formula; case; theory; remark; outward kinetic energy left to the HfCl2O2 once it has escaped (estimated after a recoil of 24.47 eV) [eV]; outward kinetic energy left to the HfCl2O2 once it has escaped (estimated after a recoil of 26.44 eV) [eV]; outward kinetic energy left to the HfCl2O2 once it has escaped (estimated after a recoil of 30.73 eV) [eV]
hydroxylated monoclinic HfO2(-111) surface (terminal OH 2.3 nm⁻², bridging OH 2.3 nm⁻²) after OH-to-Cl substitution of 3.1 nm⁻²; recoil ejection of HfCl from the surface, outward normal kick, whole HfCl moiety with shared ligands, anchored by 6 Hf-O, 1 Hf-Cl and 1 Cl-Hf bonds, Hf 2.51 Å below the highest atom, 1.31 nm² cell, 0 K; r2SCAN molecular dynamics; not checked against measurements; 1.17; 3.05; 6.16